DFT results

With PET-OMat-S (machine-learned potential), we obtain for CoNi2Si6 in I4/mmm a volume of 13.0 Å³/atom.